DFT (r2SCAN) run on β-silicon nitride, Hf-Mg pair (HfSi–MgSi), charge state -2, C1 symmetry, close to Cs finished: mean distance from Mg to 4 N neighbours (for the defect's Mg) = 1.932 Å, net spin moment = 0 μB